Calculated properties

1. rhombohedral GeSb2Se2Te2 in R-3m: MACE-MPA-0 (machine-learned potential) shear modulus (VRH average) 11.37 GPa, Hill-averaged Young's modulus 31.40 GPa, C11 63.98 GPa, C12 30.57 GPa, C13 37.92 GPa, C33 56.00 GPa
2. orthorhombic CoPt2Ni in Pmmm: MACE-MPA-0 (machine-learned potential) shear modulus (VRH average) 97.01 GPa, Hill-averaged Young's modulus 255.2 GPa, VRH Poisson's ratio 0.315
3. orthorhombic Ge3ZnO4 in Cmmm: MACE-MPA-0 (machine-learned potential) shear modulus (VRH average) 27.18 GPa, Hill-averaged Young's modulus 77.14 GPa, highest phonon frequency at q = 0 for the cell used in the calculation 415.8 cm^-1, VRH Poisson's ratio 0.419, longitudinal sound velocity vl (polycrystalline) 5.906 km s⁻¹, speed of sound (shear waves, polycrystal) 2.202 km s⁻¹
4. monoclinic RbNa3Li4O4 in Pm: PBEsol shear modulus (VRH average) 22.20 GPa, Hill-averaged Young's modulus 54.19 GPa, highest phonon frequency at q = 0 for the cell used in the calculation 732.7 cm^-1, VRH Poisson's ratio 0.220, longitudinal sound velocity vl (polycrystalline) 4.721 km s⁻¹, speed of sound (shear waves, polycrystal) 2.827 km s⁻¹
5. Fe6AsP2 in P-6: PET-OMat-S (machine-learned potential) shear modulus (VRH average) 82.28 GPa, Hill-averaged Young's modulus 216.5 GPa, highest phonon frequency at q = 0 for the cell used in the calculation 434.8 cm^-1, enthalpy of mixing ΔH_mix from the P-62m end members Fe2P and Fe2As -8.321 meV/atom
6. orthorhombic ZrNb2 in Fmmm: ADP (force field) (remark: doubtful: it relaxed to a cell whose proportions differ from the given one's by over 8%) shear modulus (VRH average) 49.94 GPa, Hill-averaged Young's modulus 133.8 GPa, VRH Poisson's ratio 0.339, longitudinal sound velocity vl (polycrystalline) 5.094 km s⁻¹, speed of sound (shear waves, polycrystal) 2.513 km s⁻¹, θD^el 312.6 K
7. monoclinic MgCd2Zn3O6 in C2: SevenNet-0 (machine-learned potential) shear modulus (VRH average) 31.84 GPa, Hill-averaged Young's modulus 87.41 GPa, highest phonon frequency at q = 0 for the cell used in the calculation 493.3 cm^-1, enthalpy of mixing ΔH_mix from the P-4m2 end members MgZnO2 and CdZnO2 5.007 meV/atom
8. rhombohedral Hf3Zr2N5 in R-3m: PET-OMat-S (machine-learned potential) shear modulus (VRH average) 135.1 GPa, Hill-averaged Young's modulus 341.9 GPa, C11 414.6 GPa, C12 146.7 GPa, C13 172.2 GPa, C33 376.7 GPa
9. Cd3HgMgSe5 in Cm: PET-OMat-S (machine-learned potential) shear modulus (VRH average) 15.24 GPa, Hill-averaged Young's modulus 40.98 GPa, highest phonon frequency at q = 0 for the cell used in the calculation 267.1 cm^-1, VRH Poisson's ratio 0.345, longitudinal sound velocity vl (polycrystalline) 3.452 km s⁻¹, speed of sound (shear waves, polycrystal) 1.681 km s⁻¹
10. cubic Ni4SiGeO8 in F-43m: rigid-ion Morse (force field) shear modulus (VRH average) 97.89 GPa, Hill-averaged Young's modulus 250.9 GPa, highest phonon frequency at q = 0 for the cell used in the calculation 910.4 cm^-1, enthalpy of mixing ΔH_mix from the Fd-3m end members Ni2SiO4 and Ni2GeO4 5.276 meV/atom
11. monoclinic Sn2Ge3Si3 in Cm: PET-OMat-S (machine-learned potential) shear modulus (VRH average) 33.34 GPa, Hill-averaged Young's modulus 83.25 GPa, VRH Poisson's ratio 0.248, Vickers hardness (empirical model) 5.034 GPa
12. TaNb5O15 in P1: SevenNet-0+D3(BJ) (machine-learned potential) shear modulus (VRH average) 43.98 GPa, Hill-averaged Young's modulus 115.5 GPa, highest phonon frequency at q = 0 for the cell used in the calculation 905.8 cm^-1, enthalpy of mixing ΔH_mix from the Cm end members Ta2O5 and Nb2O5 -3.907 meV/atom, VRH Poisson's ratio 0.313, longitudinal sound velocity vl (polycrystalline) 5.529 km s⁻¹
13. tetragonal InGa4As5 in I-4: PBEsol shear modulus (VRH average) 38.95 GPa, Hill-averaged Young's modulus 97.72 GPa, C11 110.3 GPa, C12 39.95 GPa
14. monoclinic In2AlGaO6 in Pm: MACE-MPA-0 (machine-learned potential) shear modulus (VRH average) 74.65 GPa, Hill-averaged Young's modulus 195.0 GPa, highest phonon frequency at q = 0 for the cell used in the calculation 615.2 cm^-1, enthalpy of mixing ΔH_mix from the R3m end members InAlO3 and InGaO3 -0.267 meV/atom, VRH Poisson's ratio 0.306, longitudinal sound velocity vl (polycrystalline) 6.647 km s⁻¹
15. Cu3VSeS3 in R3m: PET-OMat-S (machine-learned potential) shear modulus (VRH average) 24.88 GPa, Hill-averaged Young's modulus 62.36 GPa, highest phonon frequency at q = 0 for the cell used in the calculation 430.8 cm^-1, enthalpy of mixing ΔH_mix from the P-43m end members Cu3VSe4 and Cu3VS4 -2.381 meV/atom, VRH Poisson's ratio 0.253, longitudinal sound velocity vl (polycrystalline) 4.210 km s⁻¹
16. monoclinic CaMgCl4 in C2/m: PET-MAD-S 1.6+D3(BJ) (machine-learned potential) shear modulus (VRH average) 12.93 GPa, Hill-averaged Young's modulus 32.47 GPa, enthalpy of mixing ΔH_mix from the P-3m1 end members MgCl2 and CaCl2 19.52 meV/atom, VRH Poisson's ratio 0.256
17. SnGeBi2Sb2Te8 in C2/m: PET-MAD-S 1.6 (machine-learned potential) shear modulus (VRH average) 14.16 GPa, Hill-averaged Young's modulus 38.28 GPa, highest phonon frequency at q = 0 for the cell used in the calculation 146.7 cm^-1, VRH Poisson's ratio 0.351, longitudinal sound velocity vl (polycrystalline) 2.968 km s⁻¹, speed of sound (shear waves, polycrystal) 1.420 km s⁻¹
18. tetragonal Ta4N4SeS3 in I4mm: PBEsol shear modulus (VRH average) 70.18 GPa, Hill-averaged Young's modulus 190.0 GPa, highest phonon frequency at q = 0 for the cell used in the calculation 754.5 cm^-1, enthalpy of mixing ΔH_mix from the P4/nmm end members TaNS and TaNSe 8.360 meV/atom, VRH Poisson's ratio 0.354, longitudinal sound velocity vl (polycrystalline) 5.490 km s⁻¹
19. rhombohedral LaSc2BiO6 in R3: PBEsol shear modulus (VRH average) 64.32 GPa, Hill-averaged Young's modulus 165.1 GPa, C11 259.4 GPa, C12 128.3 GPa
20. monoclinic AlSc2N3 in C2/m: PET-OMat-S (machine-learned potential) shear modulus (VRH average) 148.3 GPa, Hill-averaged Young's modulus 358.7 GPa, highest phonon frequency at q = 0 for the cell used in the calculation 723.6 cm^-1, VRH Poisson's ratio 0.210, longitudinal sound velocity vl (polycrystalline) 9.874 km s⁻¹, speed of sound (shear waves, polycrystal) 5.985 km s⁻¹
21. InAlO3 in R3c: PBEsol shear modulus (VRH average) 101.7 GPa, Hill-averaged Young's modulus 257.6 GPa, C11 376.4 GPa, C12 157.2 GPa, C13 95.97 GPa
22. InGa3Se3S in P3m1: PBE+D3(BJ) shear modulus (VRH average) 18.16 GPa, Hill-averaged Young's modulus 45.33 GPa, C11 84.91 GPa, C12 22.83 GPa
23. SnGeO4 in Cmmm: rigid-ion Morse (force field) shear modulus (VRH average) 136.7 GPa, Hill-averaged Young's modulus 346.2 GPa
24. trigonal YScInN3 in P3m1: PET-OMAD-S+D3(BJ) (machine-learned potential) shear modulus (VRH average) 106.6 GPa, Hill-averaged Young's modulus 268.7 GPa, C11 352.9 GPa, C12 114.7 GPa, C13 102.7 GPa, C33 334.3 GPa